When K2HI (P4/mmm) is calculated with DFT (PBEsol) (remark: doubtful: the cell and its end members may not have kept one structure), the E_mix (ref. KI and KH, both Fm-3m) is 124.7 meV atom⁻¹.